SCAN run on ordered Hg0.75Zn0.25Te [P-43m, cubic], substitutional Sb impurity at the Te site, 1 in 16 (remark: doubtful: it includes the strain energy of another functional's geometry) finished: substitution energy E_sub = 0.73 eV
DFT (PBEsol) run on Hf6Ni16Ge7 [Fm-3m, cubic], substitutional In impurity at the Ge site (site 2 of 2), 1 in 7 finished: substitution energy E_sub = 1.59 eV